We ran r²SCAN+SOC on conduction-band electrons in Ba2CaWN4 (Fddd) and found that its thermopower S with 1e+18 carriers/cm³ at 300 K is -591 uV/K, its thermopower S with 1e+19 carriers/cm³ at 300 K is -394 uV/K, its thermopower S with 1e+20 carriers/cm³ at 300 K is -208 uV/K and its thermopower S with 1e+21 carriers/cm³ at 300 K is -73 uV/K.
When Zn2SiO4 (willemite, R-3) is measured, the Debye temperature is 815 K (298 K, calorimetric, effective value from heat capacity at room temperature). We ran r2SCAN on Zn2SiO4-V (Imma) and found that its upper limit of the phonon spectrum is 1002 1/cm, its highest zone-center longitudinal optical phonon frequency is 1002 1/cm, its ⟨ωph⟩ is 407 1/cm, its Debye temperature from the first moment of the phonon density of states is 782 K, its maximum phonon gap width Δω_max is 88 1/cm and its zero-point energy (ZPE) is 75.8 meV per atom.
When double perovskite Y2NiRuO6 is calculated with r²SCAN+U, the specific heat cv at 298 K is 0.452 J/(g K).
We ran r2SCAN on AlSiCN (P3m1) and found that its rms vibrational amplitude of nitrogen in the c direction at 298 K is 0.055 Å and its root-mean-square displacement of nitrogen perpendicular to the c axis at 298 K is 0.057 Å.
We ran HSE06+SOC on electrons in CaGa2As2O7 (R32) and found that its thermopower S with 1e+18 carriers/cm³ at 600 K is -712 uV/K, its thermopower S with 1e+19 carriers/cm³ at 600 K is -514 uV/K, its thermopower S with 1e+20 carriers/cm³ at 600 K is -316 uV/K and its thermopower S with 1e+21 carriers/cm³ at 600 K is -119 uV/K.
We ran HSE06+SOC on conduction-band electrons in Sr2BiScO6 (P21/c) and found that its maximum power factor per unit relaxation time (PF/τ) at 300 K is 9.2 ×10¹⁰ W/(m K² s), its maximum power factor per unit relaxation time (PF/τ) at 600 K is 28 ×10¹⁰ W/(m K² s) and its maximum power factor per unit relaxation time (PF/τ) at 900 K is 48 ×10¹⁰ W/(m K² s).
When CuGaTeSe (Cc) is calculated with r²SCAN+SOC (remark: The undoped crystal's own electrons and holes change the coefficient by 10 μV/K or more up to 10¹⁹ per cm³ at 900 K, and the second set's often at heavier doping and lower temperature too. Those values hang on the gap, and on giving electrons and holes the same relaxation time. r2SCAN usually makes a gap too narrow. HSE06 gives these bands a gap of 1.26 eV), the Seebeck coeff. (intrinsic, 3rd most conductive direction, 300 K) is -777 uV/K, the Seebeck coeff. (intrinsic, 3rd most conductive direction, 600 K) is -334 uV/K and the Seebeck coeff. (intrinsic, 3rd most conductive direction, 900 K) is -215 uV/K.
When CrSbSe4 (C2/m) (at 600 K) is calculated with r²SCAN+rVV10, the median vg (heat carriers, lowest-κ direction) is 1.3 km s⁻¹ and the median relaxation time τ of the heat carriers in the most thermally resistive direction is 31 ps.